Calculated properties

SrPd6Bi4 [No. 187] by DFT-r2SCAN → nearest-neighbour Pd–Bi distance 2.71 Å, nearest-neighbour Sr–Bi distance 3.40 Å
Sb4Te3 [No. 166] by r2SCAN+rVV10 → minimum Sb–Sb interatomic distance 2.91 Å, nearest-neighbour Sb–Te distance 3.00 Å
Ca2AgNpO6 [No. 12] by DFT-r2SCAN → nearest-neighbour Np–O distance 1.94 Å, nearest-neighbour Ag–O distance 2.14 Å, nearest-neighbour Ca–O distance 2.28 Å
CdSb2 [No. 33] by r2SCAN+rVV10 → minimum Sb–Sb interatomic distance 2.79 Å, nearest-neighbour Cd–Sb distance 2.80 Å
C14H11CsO4 [No. 15] by r2SCAN+rVV10 → nearest-neighbour H–C distance 1.08 Å, nearest-neighbour H–O distance 1.21 Å, nearest-neighbour C–O distance 1.24 Å, minimum C–C interatomic distance 1.39 Å, nearest-neighbour Cs–O distance 3.04 Å
Ag2MnAuCl6 [No. 1] by r2SCAN+U+rVV10 → nearest-neighbour Au–Cl distance 2.30 Å, nearest-neighbour Mn–Cl distance 2.41 Å, nearest-neighbour Ag–Cl distance 2.48 Å
TaCrP [No. 189] by DFT-r2SCAN → nearest-neighbour Cr–P distance 2.34 Å, nearest-neighbour Ta–P distance 2.58 Å
Pt2ZrSi [No. 63] by DFT-r2SCAN → nearest-neighbour Pt–Si distance 2.44 Å, nearest-neighbour Zr–Si distance 2.74 Å